At the phonons at Γ and the response to a field (r2SCAN) level, half-Heusler LuPdSb in F-43m (temperature: 300, bands: hse06, carriers: holes, doping: 19) shows a static permittivity, as AMSET was given it of 19.0 and a polar phonon's effective energy of 19 meV.